rock-salt cadmium selenide was studied in r2SCAN meta-GGA (remark: without LO-TO splitting), where its top zone-centre optical mode equals 91 cm-1. When CdSe (wurtzite, P63mc) is measured, the zone-centre TO phonon is 21 meV (300 K, E1).

sodium metaaluminate (R3m) (external pressure of 4.5 GPa) was studied in HSE06@PBE, where its calculated energy band gap equals 5.24 eV.

Within DFT (PBE), HgZn2Sn3P6 (P-4m2) (-1.5% biaxial strain in the (001) plane) is found to have an εzz (z normal to the (001) plane) of 1.439 %.

Within MACE-MPA-0 (machine-learned potential), SrPbTiSnS6 (F-43m) is found to have a volume per atom of 23.3 Å3/atom.

ordered Sc0.75In0.25N (C2/m) ((001) in-plane biaxial strain of -1%) was studied in SevenNet-0 (machine-learned potential), where its elastic strain energy equals 2.504 meV atom⁻¹ and its average in-plane stress (tensile positive) equals -3.513 GPa.

Within DFT (PBE), In2Ga2PAs3 (R3m) is found to have a volume per atom of 25.9 Å3/atom.

Within DFT-LDA, MgIn3 (Pm-3m) is found to have a formation energy from the elements of -0.07 eV atom⁻¹.

Within PET-MAD-S 1.6 (machine-learned potential), TiMoN (I4_1md) (uniaxial strain ε = -2.4% along [100]) is found to have a volume per atom of 12.0 Å3/atom.